Simulation summary

We ran r2SCAN meta-GGA on a Va(Ru)[0] center in FeRuTe4 (#10) (supercell size: 24 atoms) (remark: doubtful: the moment doesn't fit the electron count, so bands are partly filled on this k-mesh) and found that its total magnetic moment per cell is 1.852 μ_B and its largest local magnetic moment (spin contribution) is 0.897 μ_B. When a Ta(W) center in K3HWOS4 (#31) (1 out of 4) is calculated with r2SCAN meta-GGA, the total magnetic moment per cell is 0.998 μ_B and the largest local magnetic moment (spin contribution) is 0.211 μ_B. We ran DFT-LDA on a Hf(i)[0] center in Sn2Hf2S5Se3 (#156) (supercell size: 48 atoms) (remark: doubtful) and found that its total magnetic moment per cell is 0.016 μ_B. We ran r2SCAN meta-GGA on a Va(Br)[0] center (next to 3 V) in a sheet of CdV2Br6 (supercell size: 27 atoms) (remark: not the ground state) and found that its total magnetic moment per cell is 19 μ_B and its largest local magnetic moment (spin contribution) is 2.836 μ_B. We ran TASK on a Va(O)[0] center (6-fold site) in NiMg6O8 (#225) (supercell size: 60 atoms) and found that its total magnetic moment per cell is 1.979 μ_B and its largest local magnetic moment (spin contribution) is 0.459 μ_B. When a Va(N)[0] center (site 4 of 4) in Al3N2P (#8) (supercell size: 36 atoms) is calculated with DFT (PBEsol) (remark: doubtful: the moment doesn't fit the electron count, so bands are partly filled on this k-mesh), the total magnetic moment per cell is 0.853 μ_B and the largest local magnetic moment (spin contribution) is 0.047 μ_B. We ran PBEsol+SOC on a Ta(Ca) center in WCaO4 (#15) (1 out of 4) (remark: doubtful) and found that its total magnetic moment per cell is 0.113 μ_B and its largest local magnetic moment (spin contribution) is 0.039 μ_B. We ran r2SCAN meta-GGA on a Co(Zr) center in cubic ZrBaO3 (#221) (1 out of 8) (remark: doubtful) and found that its total magnetic moment per cell is 5 μ_B and its largest local magnetic moment (spin contribution) is 3.280 μ_B. When an I(S) center (site 2 of 5) in ZrHf4S5Se5 (#156) (1 out of 15) is calculated with MGGAC (remark: doubtful: the moment doesn't fit the electron count, so bands are partly filled on this k-mesh), the total magnetic moment per cell is 0.616 μ_B and the largest local magnetic moment (spin contribution) is 0.094 μ_B. When an Ag(Ni) center in ilmenite TiNiO3 (1 out of 8) is calculated with DFT (PBEsol) (remark: not the ground state), the total magnetic moment per cell is 13 μ_B and the largest local magnetic moment (spin contribution) is 1.478 μ_B. When a neutral Zn-on-V antisite (7-fold site) in ZnV2O6 (Amm2) (36-atom cell) is calculated with r²SCAN+D3(BJ)-ATM (remark: doubtful: the moment doesn't fit the electron count, so bands are partly filled on this k-mesh), the total magnetic moment per cell is 2.779 μ_B and the largest local magnetic moment (spin contribution) is 1.503 μ_B. We ran r²SCAN+rVV10 on Cu substituting for Zn in Cd2Zn2S3Se (Fmm2) (10% Cu) and found that its total magnetic moment per cell is 0.999 μ_B and its largest local magnetic moment (spin contribution) is 0.401 μ_B. When a Re(Pt) center (site 2 of 3) in PtS (#84) (1 out of 16) is calculated with r²SCAN+rVV10, the total magnetic moment per cell is 1 μ_B and the largest local magnetic moment (spin contribution) is 0.642 μ_B. When a Pb(Te)[0] center (site 1 of 2) in CdPb3SeTe3 (#47) (supercell size: 32 atoms) is calculated with mBEEF (remark: doubtful: the moment doesn't fit the electron count, so bands are partly filled on this k-mesh), the total magnetic moment per cell is 0.829 μ_B and the largest local magnetic moment (spin contribution) is 0.122 μ_B. We ran r²SCAN+rVV10 on a Cr(Si) center in Ba3SiO5 (#140) (1 out of 4) and found that its total magnetic moment per cell is 2 μ_B and its largest local magnetic moment (spin contribution) is 1.558 μ_B. We ran DFT (PBEsol) on an Y(Sc) center in double perovskite OsScCa2O6 (1 out of 4) (remark: not the ground state; doubtful) and found that its total magnetic moment per cell is 11.79 μ_B. When a Ni(Ga) center in Ga2SiO5 (#63) (12.5% Ni doping) is calculated with r²SCAN+rVV10, the total magnetic moment per cell is 1 μ_B and the largest local magnetic moment (spin contribution) is 0.851 μ_B. We ran DFT (PBEsol) on a S(O) center (site 1 of 3) in MnNaRb2O4 (#11) (1 out of 16) and found that its total magnetic moment per cell is 8 μ_B and its largest local magnetic moment (spin contribution) is 1.447 μ_B. When Cl substituting for Se (site 1 of 3) in SeS (P1) (1 in 12) is calculated with r²SCAN+D3(BJ), the total magnetic moment per cell is 0.998 μ_B and the largest local magnetic moment (spin contribution) is 0.389 μ_B. We ran MS2 on an As(In)[0] center (next to 3 As and 1 P) in In3P2As (#186) (supercell size: 36 atoms) and found that its total magnetic moment per cell is 0.000 μ_B and its largest local magnetic moment (spin contribution) is 0.000 μ_B. When Mn substituting for Li (site 2 of 2) in Li6CoO4 (P42/nmc) (8.33% Mn) is calculated with TPSS (remark: doubtful: the moment doesn't fit the electron count, so bands are partly filled on this k-mesh), the total magnetic moment per cell is 8.136 μ_B and the largest local magnetic moment (spin contribution) is 3.537 μ_B. We ran vdW-DF on a Va(Nb)[0] center in NbTaO5 (#5) (supercell size: 28 atoms) and found that its total magnetic moment per cell is 1 μ_B and its largest local magnetic moment (spin contribution) is 0.490 μ_B. We ran r2SCAN meta-GGA on a Cu(Si) center in ZnSiO3 (#72) (1 out of 8) and found that its total magnetic moment per cell is 1 μ_B and its largest local magnetic moment (spin contribution) is 0.267 μ_B. When V substituting for Sn in Ta2SnO6 (C2/c) (1 in 4) is calculated with vdW-DF-cx, the total magnetic moment per cell is 3 μ_B and the largest local magnetic moment (spin contribution) is 2.622 μ_B. We ran r²SCAN+D3(BJ) on a Bi(Ta) center (site 3 of 3) in V2Nb2Ta3N7 (#156) (16.7% Bi doping) (remark: doubtful) and found that its total magnetic moment per cell is 0.188 μ_B and its largest local magnetic moment (spin contribution) is 0.034 μ_B. When a Bi(Ca)[0] center (site 2 of 2) in Bi5AuCa8 (#82) (supercell size: 28 atoms) is calculated with DD-r²SCANH, the total magnetic moment per cell is 1 μ_B and the largest local magnetic moment (spin contribution) is 0.160 μ_B. We ran DFT (PBEsol) on N substituting for Se (4-fold site) in CsYZnSe3 (Cmcm) (1 in 18) (remark: doubtful) and found that its total magnetic moment per cell is 0.389 μ_B and its largest local magnetic moment (spin contribution) is 0.060 μ_B. We ran TM on a Si(Ru)[0] center in RuTaLiSi (#216) (supercell size: 32 atoms) (remark: doubtful) and found that its total magnetic moment per cell is 0.276 μ_B and its largest local magnetic moment (spin contribution) is 0.029 μ_B. When a Mn(Zn) center in ilmenite-type ZnGeO3 (#148) (1 out of 8) is calculated with DFT (PBEsol), the total magnetic moment per cell is 5 μ_B and the largest local magnetic moment (spin contribution) is 4.162 μ_B. We ran DFT (PBEsol) on a neutral Cl interstitial in TlCdCrCl6 (P312) (27-atom cell) and found that its total magnetic moment per cell is 8 μ_B and its largest local magnetic moment (spin contribution) is 2.477 μ_B. We ran GAM on a Cu(Cd) center in CdFr2Te2 (#72) (1 out of 6) and found that its total magnetic moment per cell is 1.001 μ_B and its largest local magnetic moment (spin contribution) is 0.182 μ_B. We ran r2SCAN meta-GGA on a Pb(In) center in tetragonal InKRb2F6 (1 out of 4) and found that its total magnetic moment per cell is 1 μ_B and its largest local magnetic moment (spin contribution) is 0.236 μ_B.